compound; space group; system; functional; remark; result
PtCd₂; Cmcm, No. 63; fixed PtAg₂ cell; DFT (LDA); -; density of states within about 0.2 eV of the Fermi energy 0.314 states/eV per atom
TiAl; Cm; -; BEEF-vdW; -; density of states within about 0.2 eV of the Fermi energy 0.542 states/eV per atom
AgHg₂Cu₃; P3̄m1, No. 164; -; r²SCAN+SOC; -; density of states within about 0.2 eV of the Fermi energy 0.280 states/eV per atom
Zr₂PdPt₃Al₂; P3m1, No. 156; fixed Zr₂PdNi₃Al₂ cell; DFT (LDA); -; density of states within about 0.2 eV of the Fermi energy 0.544 states/eV per atom
NbV₂B₆; P6/mmm, No. 191; -; rMGGAC; doubtful: the run may have ended in a false, metastable or unconverged electronic or spin state; density of states within about 0.2 eV of the Fermi energy 0.438 states/eV per atom
rhenium ditelluride (ReTe₂); P6₃/mmc, No. 194; -; r²SCAN+rVV10; -; density of states within about 0.2 eV of the Fermi energy 0.713 states/eV per atom
YTiB4; Immm; -; DFT-HSE06; -; density of states within about 0.2 eV of the Fermi energy 0.188 states/eV per atom
Hf₂LiIn; P4/mmm, No. 123; -; DFT-HSE06; -; "density of states within about 0.2 eV of the Fermi energy 0.369 states/eV per atom; mean Fermi speed 3.678 10⁵ m/s; Hill-averaged shear modulus GH 42.78 GPa; VRH-averaged elastic modulus E 110.7 GPa; C11 119.9 GPa; C12 65.94 GPa"